First-principles data

According to r2SCAN meta-GGA, Ba$_{3}$As$_{2}$S$_{6}$ (space group #161) has a splitting between the lowest and next conduction bands at the conduction band minimum of 0.27 eV, a closest approach in energy of the top valence band to the next lower band around the VBM of 0.12 eV, a lowest hole effective mass in any crystal direction of 1.29 m0, a hole effective mass in the heaviest direction of 3.54 m0, an abs(E$_{v}$↑ − E$_{v}$↓) of 0.00 eV and a vertical energy spacing from the valence band edge to the next band below of 0.38 eV.
At the r2SCAN+rVV10 level, SnLi$_{2}$TeO$_{6}$ (space group #34) shows a splitting between the lowest and next conduction bands at the conduction band minimum of 1.76 eV, a closest approach in energy of the top valence band to the next lower band around the VBM of 0.09 eV, a lowest hole effective mass in any crystal direction of 1.28 m0, a hole effective mass in the heaviest direction of 9.07 m0, an abs(E$_{v}$↑ − E$_{v}$↓) of 0.00 eV and a vertical energy spacing from the valence band edge to the next band below of 0.23 eV.
According to r2SCAN+rVV10, GaAlAs2O8 (space group P-1) has a splitting between the lowest and next conduction bands at the conduction band minimum of 3.42 eV, a closest approach in energy of the top valence band to the next lower band around the VBM of 0.55 eV, a lowest hole effective mass in any crystal direction of 1.22 m0, a hole effective mass in the heaviest direction of 1.98 m0, an abs(E$_{v}$↑ − E$_{v}$↓) of 0.00 eV and a vertical energy spacing from the valence band edge to the next band below of 0.63 eV.
According to r2SCAN+rVV10, In2Ge2O7 (space group P21/c) has a splitting between the lowest and next conduction bands at the conduction band minimum of 2.65 eV, a closest approach in energy of the top valence band to the next lower band around the VBM of 0.00 eV, a lowest hole effective mass in any crystal direction of 1.58 m0, a hole effective mass in the heaviest direction of 10.85 m0, an abs(E$_{v}$↑ − E$_{v}$↓) of 0.00 eV and a vertical energy spacing from the valence band edge to the next band below of 0.16 eV.
At the r2SCAN+rVV10 level, Cs5HI4 (space group P4/m) shows a splitting between the lowest and next conduction bands at the conduction band minimum of 0.02 eV, a closest approach in energy of the top valence band to the next lower band around the VBM of 1.12 eV, a lowest hole effective mass in any crystal direction of 3.07 m0, a hole effective mass in the heaviest direction of 7.90 m0, an abs(E$_{v}$↑ − E$_{v}$↓) of 0.00 eV and a vertical energy spacing from the valence band edge to the next band below of 1.42 eV.
According to r2SCAN+rVV10, Ag$_{3}$TlF$_{6}$ (space group #14) has a splitting between the lowest and next conduction bands at the conduction band minimum of 2.40 eV, a closest approach in energy of the top valence band to the next lower band around the VBM of 0.00 eV, a lowest hole effective mass in any crystal direction of 5.70 m0, a hole effective mass in the heaviest direction of 24.05 m0, an abs(E$_{v}$↑ − E$_{v}$↓) of 0.00 eV and a vertical energy spacing from the valence band edge to the next band below of 0.02 eV.
According to r2SCAN meta-GGA, LiAlS2 (space group I-42d) has a splitting between the lowest and next conduction bands at the conduction band minimum of 0.83 eV, a closest approach in energy of the top valence band to the next lower band around the VBM of 0.09 eV, a lowest hole effective mass in any crystal direction of 1.54 m0, a hole effective mass in the heaviest direction of 1.88 m0, an abs(E$_{v}$↑ − E$_{v}$↓) of 0.00 eV and a vertical energy spacing from the valence band edge to the next band below of 0.18 eV.
According to r2SCAN meta-GGA, double perovskite Sr2AlTaO6 (space group Fm-3m) has a splitting between the lowest and next conduction bands at the conduction band minimum of 0.00 eV, a closest approach in energy of the top valence band to the next lower band around the VBM of 0.00 eV, a lowest hole effective mass in any crystal direction of 1.80 m0, a hole effective mass in the heaviest direction of 1.80 m0, an abs(E$_{v}$↑ − E$_{v}$↓) of 0.00 eV and a vertical energy spacing from the valence band edge to the next band below of 0.00 eV.
According to r2SCAN+rVV10, SrPr2Sc2O7 (space group P21) has a splitting between the lowest and next conduction bands at the conduction band minimum of 0.47 eV, a closest approach in energy of the top valence band to the next lower band around the VBM of 0.00 eV, a lowest hole effective mass in any crystal direction of 3.38 m0, a hole effective mass in the heaviest direction of 9.76 m0, an abs(E$_{v}$↑ − E$_{v}$↓) of 0.00 eV and a vertical energy spacing from the valence band edge to the next band below of 0.08 eV.
At the r2SCAN meta-GGA level, beryllium silicon nitride (BeSiN$_{2}$) (space group #19) shows a splitting between the lowest and next conduction bands at the conduction band minimum of 0.56 eV, a closest approach in energy of the top valence band to the next lower band around the VBM of 0.06 eV, a lowest hole effective mass in any crystal direction of 1.86 m0, a hole effective mass in the heaviest direction of 2.64 m0, an abs(E$_{v}$↑ − E$_{v}$↓) of 0.00 eV and a vertical energy spacing from the valence band edge to the next band below of 0.43 eV.
At the r2SCAN+rVV10 level, zinc silicate phase II shows a splitting between the lowest and next conduction bands at the conduction band minimum of 3.95 eV, a closest approach in energy of the top valence band to the next lower band around the VBM of 0.03 eV, a lowest hole effective mass in any crystal direction of 4.14 m0, a hole effective mass in the heaviest direction of 8.62 m0, an abs(E$_{v}$↑ − E$_{v}$↓) of 0.00 eV and a vertical energy spacing from the valence band edge to the next band below of 0.15 eV.
According to r2SCAN meta-GGA, GaCl3 (space group P21/c) has a splitting between the lowest and next conduction bands at the conduction band minimum of 0.31 eV, a closest approach in energy of the top valence band to the next lower band around the VBM of 0.00 eV, a lowest hole effective mass in any crystal direction of 2.15 m0, a hole effective mass in the heaviest direction of 13.93 m0, an abs(E$_{v}$↑ − E$_{v}$↓) of 0.00 eV and a vertical energy spacing from the valence band edge to the next band below of 0.06 eV.
According to r2SCAN+rVV10, YTiSbO6 (space group P312) has a splitting between the lowest and next conduction bands at the conduction band minimum of 0.76 eV, a closest approach in energy of the top valence band to the next lower band around the VBM of 0.00 eV, a lowest hole effective mass in any crystal direction of 2.16 m0, a hole effective mass in the heaviest direction of 9.63 m0, an abs(E$_{v}$↑ − E$_{v}$↓) of 0.00 eV and a vertical energy spacing from the valence band edge to the next band below of 0.33 eV.
According to r2SCAN+rVV10, V$_{5}$Ag$_{8}$Na$_{2}$Rb$_{5}$O$_{20}$ (space group #82) has a splitting between the lowest and next conduction bands at the conduction band minimum of 0.61 eV, a closest approach in energy of the top valence band to the next lower band around the VBM of 0.27 eV, a lowest hole effective mass in any crystal direction of 1.04 m0, a hole effective mass in the heaviest direction of 2.56 m0, an abs(E$_{v}$↑ − E$_{v}$↓) of 0.00 eV and a vertical energy spacing from the valence band edge to the next band below of 0.61 eV.
According to r2SCAN+rVV10, AuCs$_{4}$I$_{3}$ (space group #123) has a splitting between the lowest and next conduction bands at the conduction band minimum of 1.15 eV, a closest approach in energy of the top valence band to the next lower band around the VBM of 0.50 eV, a lowest hole effective mass in any crystal direction of 1.26 m0, a hole effective mass in the heaviest direction of 2.18 m0, an abs(E$_{v}$↑ − E$_{v}$↓) of 0.00 eV and a vertical energy spacing from the valence band edge to the next band below of 0.80 eV.
According to r2SCAN meta-GGA, Al$_{8}$GaCu$_{3}$O$_{15}$ (space group #1) has a splitting between the lowest and next conduction bands at the conduction band minimum of 1.25 eV, a closest approach in energy of the top valence band to the next lower band around the VBM of 0.00 eV, a lowest hole effective mass in any crystal direction of 2.29 m0, an abs(E$_{v}$↑ − E$_{v}$↓) of 0.00 eV and a vertical energy spacing from the valence band edge to the next band below of 0.01 eV.